Calculated properties

Q: What does r²SCAN + one-dimensional multiphonon theory with HSE06 coupling give for W replacing Zr in monoclinic ZrO2 (spin magnetic moments of 1 and 2 μB in charge states +1 and 0, respectively) (remark: from an extrapolated curve; other routes probably dominate; such values missed their lab check badly, and real capture can be far faster)?
A: The σ_n (direct multiphonon, 300 K, q = +1) is 3.4e-15 cm².

Q: What does r²SCAN+rVV10 give for an antiparallel bilayer of GaSe midway between AbbA BaaB and AbbA CbbC stacking (stacking listed bottom to top, anions in uppercase) (remark: not checked against measurements)?
A: The energy relative to AbbA BaaB stacking is 14.41 meV per unit cell and the interlayer distance between facing atomic planes is 3.429 Å.

Q: What does r²SCAN+rVV10//rev-vdW-DF2 give for Ru(C2H5)Cp(CO)2 adsorbed on Ru(0001) precovered with 3.1 C2H5 per nm² (A = 1.59 nm²) (remark: the same calculation in rev-vdW-DF2 missed its lab check on clean surfaces)?
A: The adsorption energy E_ads (negative = bound) is -3.25 eV and the E_ads − E_ads(clean surface), positive if weaker is 0.07 eV.

Task: estimate the r²SCAN-D4//ωB97X-D3(BJ) result for gaseous AlFBr2 (name: dibromofluoroaluminium) (remark: this method's mean absolute error is over its lab check's limit).
Answer: vertical IE 10.72 eV

Q: What does binary-encounter-Bethe (BEB) theory on Hartree-Fock orbitals with an ωB97M-V threshold give for gaseous Ge(OH)(dmap) (name: (1-dimethylamino-2-propoxo)(hydroxo)germanium) (remark: not checked against measurements)?
A: The σ_ion (total, electron impact, 70 eV) is 20.9 Å², the σ_ion (total, electron impact, 100 eV) is 20.6 Å², the σ_ion (total, electron impact, 200 eV) is 16.7 Å², the σ_ion (total, electron impact, 500 eV) is 9.95 Å² and the σ_ion (total, electron impact, 1000 eV) is 6.06 Å².

Q: What does harmonic transition-state theory on optB88-vdW//rev-vdW-DF2 give for the reaction Al(Me-amd)I* → Al(Me-amd)* + I* on Al/Co-terminated CoAl(110) (Me-amd: N,N'-dimethylacetamidinate) (remark: the same calculation in rev-vdW-DF2 missed its lab check on barriers)?
A: The log10 k_b (s⁻¹ per site, unit coverages) at 300 °C is 10.7.

Task: estimate the r²SCAN+rVV10 result for AlCl3 on α-cristobalite SiO2(101) with 4.9 OCH3/nm² (coverage 0.61 per nm², reacted: split into AlCl2 (on O) and CH3Cl (with CH3 from the surface, unbound), 1 Al-Cl bond opened) (remark: not checked against measurements; counts from the monomer, though the vapour can be largely dimers; other products may be lower).
Answer: E_ads for reactive adsorption from the gas phase (negative if exothermic) -1.74 eV

Q: What does RPBE on r²SCAN geometries give for a recoiling O atom in HfO2 (monoclinic baddeleyite structure, axes a < b < c, β = 99°, bonded to 4 Hf, 192-atom cell at 0 K, kicked about 3° off the line of one of its bonds, towards that neighbour, 3° from pointing at a bonded neighbour, 53° from the c axis, on a line that passes 0.1 Å from the Hf atom 2.1 Å ahead, one trajectory after a recoil of 35.7 eV) (remark: not checked against measurements; the pseudopotentials are a few % off in the closest collision)?
A: The trajectory's peak potential energy above that of the defect-free crystal is 32.86 eV.

Q: What does HSE06 on r²SCAN geometries give for an O atom (bonded to 2 In and 2 Zn; 2.64 Å from the defect) at an O vacancy holding one H (charge +1; as H on metal; the missing O was bonded to 2 In and 1 Zn; nearest metals In at 2.0 Å, Zn at 2.1 Å, In at 2.1 Å, Ga at 3.5 Å and In at 3.5 Å) in a-In–Ga–Zn–O with cation ratio In:Ga:Zn = 4:2:3 (remark: such values missed their lab check; a learned potential made the glass)?
A: The ¹⁷O NMR quadrupolar coupling parameter C_Q is 1.69 MHz.

Task: estimate the PBE0-D3(BJ)//ωB97X-D3(BJ) result for gaseous Ga(iPr)3 (name: triisopropylgallium).
Answer: vertical IE 8.01 eV

Q: What does r²SCAN on r²SCAN+rVV10 geometries give for the reaction Si-N + H2S → Si-SH + H-N of one molecule with one Si-N bond in a-Si3N4 (site selected as typical, Si–N distance 1.65 Å, first shell of 4 N for the attacked Si and 2 Si for the leaving N, Si–N–Si = 129°) (remark: the same calculation in r2SCAN+rVV10 missed its lab check on reaction energies; a learned potential made the glass; other bonds change too; the attacked bond doesn't fully break)?
A: The energy of reaction from the separated gas molecule and glass, negative when energetically favored is 2.78 eV.

Q: What does PBE0-D3(BJ)//ωB97X-D3(BJ) give for gaseous RuCl4 (name: ruthenium tetrachloride) (remark: not checked against measurements)?
A: The VDE (anion) is 4.58 eV.

Q: What does HSE06 ΔSCF on r²SCAN+rVV10 geometries give for a C atom (bonded to 3 H and C; 2.5 Å above the adsorbate-free surface's top heavy atom; one of 2 alike) of intact adsorbed AlEt3 on clean (0001) face of Al2O3 in the alpha phase (adsorbed at a surface density of 0.73 × 10¹⁴ per cm²) (remark: its lab check passed, but had no case like this; at best metastable, as a reacted form is lower)?
A: The binding energy E_b of the carbon 1s level with respect to the vacuum level of the surface without adsorbates (calibrated to one measured line) is 290.17 eV.

Task: estimate the r²SCAN molecular dynamics result for one impact of a neutral 35 eV Ar atom on p(2×2)-reconstructed clean Si(100) with buckled dimers (normal incidence, impact parameters 1.79 Å to top-layer Si and 0.84 Å to Si at depth 1.4 Å, slab at 0 K, depth measured from the topmost host atom, positive inward) (remark: one trajectory, not a mean).
Answer: potential energy gained by the system at time 31.9 fs 11.69 eV, potential energy gained by the system at time 33.2 fs 11.65 eV, potential energy gained by the system at time 81.6 fs 18.26 eV, potential energy gained by the system at time 210.7 fs 21.27 eV, potential energy gained by the system at time 303.7 fs 18.96 eV and potential energy gained by the system at time 387.7 fs 17.96 eV

Q: What does r2SCAN give for the (0001) surface of Pd2Al3 in P-3m1 (D513 structure, 15.5 Å slab, relaxed in the 1×1 cell, cut between atomic planes 1.50 Å apart, with Al outermost on both sides)?
A: The workfunction is 4.39 eV.

Task: estimate the rev-vdW-DF2 result for substitutional Co on the W site in freestanding 2H-WSe2 monolayer (remark: not checked against measurements).
Answer: formation enthalpy of the neutral defect with respect to hcp Co and bcc W 2.99 eV